DFT results

Task: estimate the r²SCAN result for the (10-10) surface of Ti6In2N [P-3m1] (15.3 Å film).
Answer: work function 4.2 eV

Task: estimate the LDA result for the YPtP (11-20) surface [P-6m2, no. 187] (6.1 Å film).
Answer: work function 4.3 eV

Q: What does HSE06 give for a (100) film of CaPt2Ga2 (about 8 Å thick (on the ordered crystal's own axes))?
A: The work function is 3.8 eV.

Task: estimate the HSEsol result for the PtCu3Zn (100) surface [C2/m, no. 12] (8.2 Å film).
Answer: work function 4.3 eV

Q: What does HSE06 give for the Rh3Si (101) surface [I4/mcm, no. 140] (6.5 Å film)?
A: The work function is 4.9 eV.

Task: estimate the HSE06 result for a (0001) film of MgGa2 (about 10 Å thick).
Answer: work function 4.5 eV

Q: What does r²SCAN+rVV10 give for a sheet of WV3Se8 [Cm, no. 8] (1 layer)?
A: The work function is 5.7 eV.

Task: estimate the r²SCAN+rVV10 result for the RhNi3Si2 (010) surface [Pmc2_1, no. 26] (6.9 Å film).
Answer: work function 4.7 eV

Q: What does r²SCAN+D3(BJ) give for the Sc4PdIn3 (110) surface [P4/mmm, no. 123] (4.6 Å film)?
A: The work function is 3.6 eV.

Task: estimate the LDA result for the Ti3VAl2N2 (11-20) surface [P3m1, no. 156] (7.3 Å film).
Answer: work function 3.5 eV

Task: estimate the mBEEF result for the Hf2Sn (001) surface [I4/mmm, no. 139] (9.6 Å film).
Answer: work function 3.8 eV

Task: estimate the HSE12s result for the ScRhSi3 (100) surface [Cmmm, no. 65] (5.9 Å film).
Answer: work function 4.7 eV

Task: estimate the OFR2 result for the HfPdCu (110) surface [P4/mmm, no. 123] (4.7 Å film).
Answer: work function 4.1 eV

Q: What does LDA give for the PtPdCu2 (110) surface [Fm-3m, no. 225] (10.5 Å film) (remark: doubtful)?
A: The work function is 5.6 eV.

Q: What does r²SCAN give for the (10-10) surface of CaZnSn [P63mc] (16.0 Å film)?
A: The work function is 4.2 eV.

Task: estimate the HISS result for the Sn3Ge4C (11-20) surface [P3m1, no. 156] (6.1 Å film).
Answer: work function 4.4 eV